Simulation summary

Crystal & Symmetry & Case & Theory & Remark & Result \\
\hline
Si0.5Ge0.5(100)-(2×1), with one H on each dimer atom & - & etch step (*Ge)2(*SiH)GeH + HF(g) + HF(g) → (*Ge)2(*SiH)GeF + HF(g) + H2(g) (HF replacing H, with a second HF as the proton's relay), 1.22 nm² cell & r2SCAN+rVV10 & one random arrangement of the alloy; the relay never takes the proton & difference in zero-point energy between the transition state and the adsorbed state (TS minus adsorbed) -0.11 eV; change in zero-point energy from the separated reactants to the transition state 0.02 eV \\
α-AlF3(01-12) at its sixfold site & - & reaction Al(C2H5)2* + F* + Zn(C2H5)2(g) → Al(C2H5)3* + ZnF(C2H5)(g) at a top Al atom (originally bonded to 6 F), 1.92 nm² cell & HSE06-D3(BJ)//r2SCAN+rVV10 & not checked against measurements; a state may be metastable & reaction energy of the ligand's uptake 1.87 eV \\
magnesia & - & N–vacancy complex (N$_{\mathrm{O}}$–V$_{\mathrm{O}}$), charge 0, spin 1/2, about C2v symmetry, nucleus: Mg with 1 N at 2.04 Å and 4 O at 2.04 to 2.13 Å, 3.14 Å from the atom with the most spin, mean of 2 alike & r2SCAN on HSE06 geometries & - & C$_Q$(²⁵Mg) -12.4 MHz; Voronoi atomic spin population ρ 0.090 electrons \\
CH$_3$CHCH* → CH$_2$CHCH* + H* on the Ni/Si-terminated NiSi(010) surface (lattice parameters b < a < c) & - & - & optB88-vdW//rev-vdW-DF2 & not checked against measurements & energy change of the surface reaction, each species adsorbed on its own -0.14 eV \\
polar orthorhombic hafnium dioxide & Pca2$_1$ & C–La complex (C$_{\mathrm{O}}$–La$_{\mathrm{Hf}}$), charge 0, spin 1/2, on the O site with 4 Hf at a mean 2.18 Å, about C1 symmetry, nucleus: O with 4 Hf at 2.13 to 2.40 Å, 2.52 Å from the atom with the most spin & HSE06 hybrid DFT & the electron may be partly the host's own & PAW-sphere p spin population of the atom 0.036 electrons \\
reaction Ir(MeCp)(cod)* → Ir(cod)* + (MeCp)* on Ir(211) precovered with 7.7 NH per nm² & - & 1.82 nm² cell, cod: 1,5-cyclooctadiene & optB88-vdW//rev-vdW-DF2 & the same calculation in rev-vdW-DF2 missed its lab check on clean surfaces' barriers; it binds differently on the clean surface & ΔE$_{TS}$ relative to the clean surface (gas-phase reference for both) 3.74 eV \\
the reaction MoOCl3* → MoCl3* + O* on Mo(110) precovered with 14.3 Al per nm² & - & 1.12 nm² cell & RPBE//rev-vdW-DF2 & it may split as it lands; further bonds break past the saddle & E$_a$ from the adsorbed reactant 0.38 eV \\
(La + W)-doped rutile TiO$_2$ (16-f.u. cell, Ti sites substituted with 2 La and 1 W) & - & most stable configuration found, cell and ions fully relaxed, P1 symmetry, ideal rutile axes (a ≤ b) & r2SCAN+rVV10 & this method missed its lab check; the rutile cell is partly reconstructed; the rutile cell can't hold a distortion that may lower it; the cell is polar, so this may be a frozen ferroelectric's response; undoped rutile TiO2 comes out much too soft & soft-mode frequency ω$_s$ in the a direction 64 cm-1; frequency of the b-polarised soft phonon 221 cm-1; soft TO mode frequency for E ∥ c 125 cm-1; Δε$_{soft}$/ε$_{ion}$ along a 0.09; proportion of the ionic dielectric response along b arising from the soft phonon 0.12; soft-mode dielectric strength normalised to the sum over all polar phonons (E ∥ c) 0.13 \\
aluminium nitride & - & Ni at the Al position (Ni$_{\mathrm{Al}}$), charge 0, spin 3/2, about C3v symmetry, nucleus: Ni with 4 N at 1.93 to 1.95 Å, part of the defect and with the most spin & HSE06 hybrid DFT & transition-metal guests' couplings missed their lab check; the orbital term is left out, and may be large & dipolar hyperfine parameter T for ⁶¹Ni (A$_∥$ = A$_{iso}$ + 2T) 2.48 MHz \\
substitutional fluorine impurity (F_O) in amorphous In-Ga-Zn-O of composition In:Ga:Zn = 1:3:6 & - & - & r2SCAN meta-GGA & a learned potential made the glass; not checked against measurements & SD over sites of the energy of incorporation from ½F$_2$ into an existing oxygen vacancy (charge 0 before, +1 after, Fermi level at the conduction band edge) 0.36 eV; SD over sites of the energy of incorporation from ½F$_2$ into an existing oxygen vacancy (charge +2 before, +1 after, Fermi level at the conduction band edge) 0.27 eV \\
α-quartz silicon dioxide & P3$_2$21 & S–H complex (S$_{\mathrm{O}}$–H$_{\mathrm{i}}$), overall spin moment 1 μB when the defect charge is 0, 0 μB when it is -1, metastable arrangement when it is -1 & HSE06 hybrid DFT & one charge is never the lowest (negative U) & ΔQ (0/-1) 4.07 amu^½ Å; ΔR$_{max}$ between charge states 0 and -1 0.69 Å \\
aqueous Si(OH)$_2$F-OSiH$_3$ + HF reaction (Si–O cleavage, SiO$_2$ cluster model) & - & explicit solvation by 2 further H2O, 1 mol dm⁻³ etchant, by an associative mechanism & DLPNO-CCSD(T)/CBS//B3LYP-D4 plus ωB97M-V/SMD solvation & this method missed its lab check & Gibbs free energy barrier at 25 °C (largest rise from the reactants or any preceding minimum) 58.1 kJ/mol; log10(k$_{Eyring}$/s⁻¹) per bond at 25 °C with 1 mol/L etchant 2.6 \\
3C-carborundum & - & Al–B complex (Al$_{\mathrm{Si}}$–B$_{\mathrm{C}}$), 3C polytype, charge -1, spin 1/2, about C3v symmetry, nucleus: Si with 4 C at 1.86 to 1.90 Å, 4.89 Å from the atom with the most spin, mean of 3 alike & DD-PBE0 on HSE06 geometries & the isotropic part lacks core polarization & ²⁹Si isotropic hf coupling (A$_{xx}$ + A$_{yy}$ + A$_{zz}$)/3 -6.40 MHz; ²⁹Si anisotropic hyperfine parameter b (with A∥ = a + 2b) -1.40 MHz \\
ferroelectric LiNbO3 & R3c & vanadium (V, which isn't a vacancy) on Nb's site, with the pure elements as reservoirs & HSE06 hybrid DFT & a hybrid suits this metal reservoir poorly; not checked against measurements & defect formation energy ΔH$_D$,q (q = -1, E$_F$ = E$_V$) 4.93 eV; defect formation energy ΔH$_D$,q (q = -2, E$_F$ = E$_V$) 8.42 eV; defect formation energy ΔH$_D$,q (q = -3, E$_F$ = E$_V$) 13.05 eV \\
hexagonal germanium oxide & - & S at the O position (S$_{\mathrm{O}}$), charge +1, spin 1/2, about C1 symmetry, nucleus: S with 2 Ge at 2.26 to 2.28 Å, part of the defect and with the most spin & HSE06 hybrid DFT & a lower, rearranged state exists; the isotropic part lacks core polarization & isotropic component of the sulfur-33 hyperfine interaction 20.6 MHz; anisotropic ³³S hyperfine parameter b (A∥ = a + 2b) 82.8 MHz \\
Hf$_{0.5}$Zr$_{0.5}$O$_2$ (polar orthorhombic Pca2₁) doped with Eu on 6.25% of the cation sublattice and charge-balanced by vacancies on 1.56% of O sites & - & no applied stress, one quasirandom Hf$_{15}$Zr$_{15}$Eu$_2$O$_{63}$ supercell, single-domain homogeneous reversal, Pbcm-mediated, O crossing from one side of the cation planes to the other & DFT-LDA & the same calculation in r2SCAN+rVV10 missed its lab check; real films switch at far lower fields & intrinsic coercive field from the maximum slope of the switching path, forward 17.6 MV/cm; intrinsic coercive field for backward switching, from the steepest slope of the energy path 16.6 MV/cm \\